First-principles data

| Formula | Symmetry | System | Method | Result |
|---|---|---|---|---|
| BaMn2As2 (barium manganese arsenide) | I4/mmm | - | r2SCAN+rVV10 | crystal density 5.75 g/cc; atomization energy per atom 4.05 eV per atom |
| KCaCl3F18 | P3 | - | HSE | calculated energy gap 4.70 eV |
| Co2CuGe3 | Cmmm | - | r²SCAN | magnetic moment 0.00 μ_B/atom |
| (211) YSbSe surface | P4/nmm | - | r2SCAN+D4 | E_surf 0.74 J/m^2 |
| Au2Al3 | R-3m | - | r²SCAN | average volume per atom 18.7 Å3/atom |
| orthorhombic lithium superoxide | - | - | HSE | highest magnetic moment on any atom 0.29 μ_B; magnetization 0.00 T; E(lowest non-FM order) − E(FM) -26 meV per magnetic atom |
| CdTi2S4 | Fd-3m | - | r²SCAN | magnetic moment 0.29 μ_B/atom |
| TlNiO3 (thallium nickelate) | Pnma | (021) slab | r²SCAN | work function 5.98 eV |